Calculated properties

| Crystal | Space group | Case | Method | Remark | Result |
|---|---|---|---|---|---|
| CHCHCHCHC + O → CHCCHCHC + OH reaction with all species adsorbed on Ru(10-11) | - | - | harmonic transition-state theory on r2SCAN+rVV10//rev-vdW-DF2 | the same calculation in rev-vdW-DF2 missed its lab check on barriers | log10 of the forward rate constant in s⁻¹ (200 °C, per site at unit coverages) -4.9; log10 of the forward rate constant in s⁻¹ (300 °C, per site at unit coverages) -1.7; log10 of the forward rate constant in s⁻¹ (400 °C, per site at unit coverages) 0.6; log10 of the backward rate constant in s⁻¹ (300 °C, per site at unit coverages) 2.3 |
| Si | Fd-3m | recoiling Si atom, bonded to 4 Si, 144-atom cell at 0 K, kicked along [-1 0.19 0], 47° from pointing at a bonded neighbour, on a line that passes 1.5 Å from the Si atom 4.3 Å ahead | r2SCAN molecular dynamics | - | farthest excursion of the struck atom (after a recoil of 6.91 eV) 1.46 Å; farthest excursion of the struck atom (after a recoil of 9.95 eV) 2.40 Å; farthest excursion of the struck atom (after a recoil of 11.9 eV) 2.80 Å; farthest excursion of the struck atom (after a recoil of 14.3 eV) 3.19 Å; farthest excursion of the struck atom (after a recoil of 17.2 eV) 3.53 Å; farthest excursion of the struck atom (after a recoil of 20.6 eV) 3.77 Å |
| amorphous Si3N4 with 4.3 NH2 and 4.3 NH per nm² | - | reaction N-H* + Ru(EtCp)2 → N-Ru(EtCp)* + EtCpH (Ru(EtCp)2 = bis(ethylcyclopentadienyl)ruthenium) at a full inhibitor layer of 1,2,4-triazole (bound by triazole + NH2* → C2H2N3* + NH3; 3.4 per nm²), 1.16 nm² cell, gas at 10 Pa | transition-state theory on ωB97M-V//r2SCAN+rVV10 | not checked against measurements; its edge-sharing tetrahedra may be unusually reactive; one patch of a glass that a learned potential made; the slab has a lower form; with estimated vibrations | log10 of the net rate per site in s⁻¹, ignoring competing reactions (150 °C) -30.9; log10 of the net rate per site in s⁻¹, ignoring competing reactions (250 °C) -25.2; log10 of the net rate per site in s⁻¹, ignoring competing reactions (350 °C) -21.4 |
| MoOCl2/Mo(321) | - | - | detailed balance with unit sticking on rev-vdW-DF2 | this method missed its lab check on binding energies; some starts fell apart, so it may be short-lived | log10 of the desorption rate constant in s⁻¹ (200 °C) -47.5; log10 of the desorption rate constant in s⁻¹ (300 °C) -36.0; log10 of the desorption rate constant in s⁻¹ (400 °C) -27.9 |
| [Pt(C3H2O4)(H2O)2] in aqueous solution | - | square planar, singlet, ligand bound by 2 carboxyl O; ligand, in any protonation state: malonate | B3LYP-D4/C-PCM with no outer waters | a structure keeps a stray imaginary mode | highest harmonic wavenumber 3768 cm-1 |
| monoclinic hafnium oxide | - | Sn_Hf defect, charge -2, atom: Sn with 7 O at 2.14 to 2.60 Å, part of the defect | PBEsol ΔSCF on r2SCAN geometries | such values missed their lab check, which had only other elements | core-level Sn 3d binding-energy shift (relative to Sn on Hf's site at charge 0) -2.19 eV |
| polar o-ZrO2 with 3.12% of the cations replaced by Sr and 1.56% of the O sites left vacant as compensation | - | (001) thin film, in-plane biaxial strain -2%, one Zr31SrO63 quasirandom supercell, homogeneous ferroelectric switching along the Pbcm path in which O²⁻ penetrates the cation planes | DFT (PBEsol) | not checked against measurements | switching barrier 116.4 meV per formula unit; energy of the reversed state relative to the start, with the dopants left in place -0.1 meV per formula unit; spontaneous polarization (half the charge switched along c) 63.1 μC/cm² |
| diffusion of the Si self-interstitial along the (101) twin boundary in C54 TiSi2 | - | a shortest, c longest | r2SCAN meta-GGA | not checked against measurements | segregation energy from the same defect in bulk TiSi2 (negative if bound) 0.34 eV |